compound; case; theory; remark; E_seg, 9th → 3rd layer, between dimer rows (negative if favorable) [eV]
H-covered Si(001)-2×1, strained by +3.0% in its plane; neutral S atom on Si's site, 2.51 nm² slab cell; HSE06-D3(BJ)//r2SCAN+rVV10; "r2SCAN+rVV10 missed its lab check; includes a rearrangement of the surface; may include the trapping of the dopant's carrier"; 0.08